{"formula": "wolframite-type ScNbO4", "sg": "P2/c, monoclinic", "xc": "NEVPT2", "vertical excitation energy to the ⁴T2 state of Cr(III) [eV]": 1.78, "Cr³⁺ ⁴T1(F) band energy [eV]": 2.79}
{"formula": "NbOF3", "sg": "Cmcm", "xc": "r2SCAN+rVV10", "calculated minimum vertical gap between the valence and conduction bands [eV]": 3.05}
{"formula": "BaSi2O2N2", "sg": "Cmc21", "xc": "r2SCAN", "formation energy from the elements [eV/atom]": -2.29}
{"formula": "monoclinic strontium indium nitride Sr2InN", "sg": "Pm, monoclinic", "case": "(100) face", "xc": "r2SCAN+rVV10", "surface energy γ [J m⁻²]": 0.68}
{"formula": "hexagonal potassium zinc antimonide KZnSb", "sg": "P63/mmc, hexagonal", "case": "(0001) face", "xc": "r2SCAN+rVV10", "VBM depth below vacuum [eV]": 1.49}
{"formula": "tetragonal Ce2Cu2In intermetallic", "sg": "P4/mbm, tetragonal", "xc": "r2SCAN", "formation energy from the elements [eV/atom]": -0.31}
{"formula": "orthorhombic strontium lead titanium oxide Sr2Pb2Ti3O10", "sg": "Fmm2, orthorhombic", "xc": "r2SCAN+rVV10", "crystallographic density D_x [g/cc]": 6.80, "formation energy with respect to competing phases [meV per atom]": 31, "cohesive energy (E_coh) [eV/atom]": 6.10}
{"formula": "Al-doped 4H-SiC (N_Al = 10^20.7 cm⁻³, T_growth = 1550 °C, anion share = 1)", "xc": "VASP (PBEsol)", "log10 p (cm^-3)": 20.70, "acceptor ionisation energy [eV]": 0.160, "decimal logarithm of the solubility in atoms per cubic centimetre": 20.07, "dopant supersaturation [eV]": 0.517}
{"formula": "orthorhombic Tl2Cu2SiS4", "sg": "Ccce, orthorhombic", "xc": "r2SCAN+rVV10", "total magnetic moment per atom [μ_B/atom]": 0.00}
{"formula": "orthorhombic potassium iodide KI", "sg": "Cmcm, orthorhombic", "xc": "r2SCAN+rVV10", "energy gain upon hole self-trapping [eV]": 0.49, "energy of the self-trapped hole level above the valence band maximum [eV]": 1.66, "activation energy for hole hopping [eV]": 0.22}
{"formula": "triclinic CrUO5(SO4)", "sg": "P-1, triclinic", "xc": "HSE06", "calculated energy band gap [eV]": 3.32}
{"formula": "rhombohedral lead hafnium oxide PbHfO3", "sg": "R3c, rhombohedral", "case": "O vacancy", "xc": "the study of a defect (r2SCAN, against HSE06's band edges)", "defect formation energy for a midgap Fermi level, minimized over the allowed atomic chemical potentials [eV]": 1.54}